DFT results

V5B2Ge in I4/mcm, neutral vanadium vacancy (14-fold site), calculated in a cell of 32 atoms; r2SCAN+rVV10; electronic DOS in a window of about ±0.4 eV centered on the Fermi energy: 0.482 states/eV per atom